{"formula": "amorphous GaZnO_x (Ga/Zn = 1/1)", "case": "Zn atom (bonded to 6 O; 3.82 Å from the defect) at an O vacancy holding one H (charge +1; as H on metal; the missing O was bonded to 2 Ga and 2 Zn; nearest metals Ga at 1.8 Å, Ga at 2.1 Å, Zn at 2.4 Å, Zn at 2.4 Å and Zn at 3.5 Å)", "xc": "LAK on r²SCAN geometries", "remark": "such values missed their lab check; a learned potential made the glass", "zinc-67 quadrupolar coupling C_Q [MHz]": 15.4}
{"formula": "amorphous Ga-Zn oxide (Ga:Zn = 1:2)", "case": "Zn atom (bonded to 4 O; 3.27 Å from the defect) at an O vacancy with one H 4.0 Å away (charge -1; as H on metal; the missing O was bonded to 1 Ga and 2 Zn; the metals nearest to the vacant site are Zn at 1.4 Å, Zn at 1.7 Å, Ga at 2.1 Å, Ga at 3.1 Å and Zn at 3.2 Å)", "xc": "r2SCAN", "remark": "such values missed their lab check; a learned potential made the glass; metals trap two of the electrons, and in HSE06 such forms are almost never as stable as charge +1", "zinc-67 quadrupolar coupling C_Q [MHz]": -14.0, "asymmetry parameter of the nuclear quadrupole interaction": 0.40}
{"formula": "amorphous InZnO_x (In/Zn = 1/3)", "case": "Zn atom (bonded to 4 O; 3.03 Å from the defect) at an O vacancy holding one H (charge -1; as H on metal; the missing O was bonded to 1 In and 3 Zn; nearest metals Zn at 1.9 Å, Zn at 2.1 Å, Zn at 2.1 Å, In at 2.2 Å and Zn at 3.1 Å)", "xc": "LAK on r²SCAN geometries", "remark": "such values missed their lab check; a learned potential made the glass; it may ionize in a larger cell; metals trap two of the electrons, and in HSE06 such forms are almost never as stable as charge +1", "zinc-67 quadrupolar coupling C_Q [MHz]": 38.4}
{"formula": "amorphous In-Zn oxide (In:Zn = 1:2)", "case": "Zn atom (bonded to 4 O; 3.88 Å from the defect) at an O vacancy (charge 0; the missing O was bonded to 2 In and 2 Zn; nearest metals Zn at 2.1 Å, Zn at 2.2 Å, In at 2.3 Å, In at 2.6 Å and Zn at 3.3 Å)", "xc": "LAK on r²SCAN geometries", "remark": "such values missed their lab check; a learned potential made the glass; the sign means little, as η is near 1", "zinc-67 quadrupolar coupling C_Q [MHz]": -8.6}
{"formula": "amorphous indium gallium zinc oxide with an atomic ratio of In:Ga:Zn = 2:1:1", "case": "Zn atom (bonded to 3 O; to 4 O without the defect; 1.57 Å from the defect) at an O vacancy with one H 3.1 Å away (charge -1; as H on metal; the missing O was bonded to 1 Ga and 2 Zn; the metals nearest to the vacant site are Zn at 1.6 Å, Ga at 1.6 Å, Zn at 2.2 Å, Zn at 2.6 Å and In at 3.3 Å)", "xc": "HSE06 on r²SCAN geometries", "remark": "such values missed their lab check; a learned potential made the glass; the structure isn't a minimum in HSE06; it may ionize in a larger cell; metals trap two of the electrons, and in HSE06 such forms are almost never as stable as charge +1", "zinc-67 quadrupolar coupling C_Q [MHz]": 30.8}
{"formula": "amorphous indium gallium zinc oxide with an atomic ratio of In:Ga:Zn = 1:2:1", "case": "Zn atom (bonded to 5 O; to 6 O without the defect; 2.65 Å from the defect) at an O vacancy (charge +2; the missing O was bonded to 2 Ga and 1 Zn; nearest metals Ga at 2.5 Å, Zn at 2.7 Å, Ga at 2.7 Å, Ga at 2.9 Å and Ga at 3.1 Å)", "xc": "HSE06 on r²SCAN geometries", "remark": "such values missed their lab check; a learned potential made the glass", "zinc-67 quadrupolar coupling C_Q [MHz]": -20.0}
{"formula": "amorphous In-Ga-Zn oxide (In:Ga:Zn = 2:3:1)", "case": "Zn atom (bonded to 4 O; 3.45 Å from the defect) at an O vacancy (charge 0; the missing O was bonded to 2 Ga and 1 Zn; nearest metals Ga at 1.6 Å, Ga at 1.7 Å, Zn at 2.7 Å, Ga at 3.4 Å and Zn at 3.5 Å)", "xc": "LAK on r²SCAN geometries", "remark": "such values missed their lab check; a learned potential made the glass; the sign means little, as η is near 1", "zinc-67 quadrupolar coupling C_Q [MHz]": 13.0}
{"formula": "amorphous GaZnO_x (Ga/Zn = 1/5)", "case": "Zn atom (bonded to 4 O at 1.87 to 2.07 Å), defect-free, quenched sample 6", "xc": "LAK on r²SCAN geometries", "remark": "such values missed their lab check; a learned potential made the glass; the sign means little, as η is near 1", "zinc-67 quadrupolar coupling C_Q [MHz]": -22.8}
{"formula": "amorphous indium gallium zinc oxide with an atomic ratio of In:Ga:Zn = 1:3:6", "case": "Zn atom (bonded to 4 O; 3.81 Å from the defect) at interstitial H (charge -1; as a hydroxyl; nearest metals Zn at 2.4 Å, Ga at 2.4 Å, Ga at 2.6 Å, Ga at 2.8 Å and Zn at 3.1 Å)", "xc": "HSE06 on r²SCAN geometries", "remark": "such values missed their lab check; a learned potential made the glass; metals trap two of the electrons, and in HSE06 such forms are almost never as stable as charge +1", "zinc-67 quadrupolar coupling C_Q [MHz]": 21.0}
{"formula": "amorphous indium gallium zinc oxide with an atomic ratio of In:Ga:Zn = 4:1:1", "case": "Zn atom (bonded to 4 O; to 5 O without the defect; 2.51 Å from the defect) at an O vacancy (charge +2; the missing O was bonded to 3 In and 2 Zn; nearest metals In at 2.3 Å, Zn at 2.5 Å, In at 2.5 Å, Zn at 2.5 Å and In at 2.6 Å)", "xc": "HSE06 on r²SCAN geometries", "remark": "such values missed their lab check; a learned potential made the glass; includes a lasting rearrangement of the glass", "zinc-67 quadrupolar coupling C_Q [MHz]": 19.6}
{"formula": "amorphous indium gallium zinc oxide with an atomic ratio of In:Ga:Zn = 1:1:4", "case": "Zn atom (bonded to 4 O at 1.90 to 2.00 Å), defect-free, quenched sample 5", "xc": "r²SCAN with semicore states", "remark": "such values missed their lab check; a learned potential made the glass; the sign means little, as η is near 1", "zinc-67 quadrupolar coupling C_Q [MHz]": -18.1}
{"formula": "amorphous InZnO_x (In/Zn = 1/5)", "case": "Zn atom (bonded to 3 O; 3.02 Å from the defect) at an O vacancy with one H 3.5 Å away (charge -1; as H on metal; the missing O was bonded to 1 In and 3 Zn; the metals nearest to the vacant site are In at 1.6 Å, Zn at 1.9 Å, Zn at 2.6 Å, Zn at 2.6 Å and Zn at 3.0 Å)", "xc": "r2SCAN", "remark": "such values missed their lab check; a learned potential made the glass; metals trap two of the electrons, and in HSE06 such forms are almost never as stable as charge +1; includes a lasting rearrangement of the glass", "zinc-67 quadrupolar coupling C_Q [MHz]": 52.5, "asymmetry parameter of the nuclear quadrupole interaction": 0.23}